Simulation summary

diamond cubic Si (Fd-3m), Sn on Si's site next to interstitial Cu, charge +1, atom: Cu with 9 Si at 2.43 to 2.78 Å and 1 Sn at 2.77 Å, part of the defect; r²SCAN ΔSCF (remark: such values missed their lab check, which had only other elements; one k-point can split like atoms by about 0.3 eV); core-level Cu 2p binding-energy shift (relative to interstitial Cu at charge +1) -0.08 eV; initial-state part of the Cu 2p shift (relative to interstitial Cu at charge +1) -0.11 eV; final-state (screening) part of the Cu 2p shift (relative to interstitial Cu at charge +1) 0.03 eV
cuprite (Cu2O), H(i) center, charge +1, atom: Cu with 2 O at 1.88 to 1.93 Å and 5 Cu at 2.40 to 2.50 Å, part of the defect; HSE06 ΔSCF on r²SCAN geometries (remark: such values missed their lab check, which had only other elements); core-level Cu 2p binding-energy shift (relative to the perfect crystal) 1.05 eV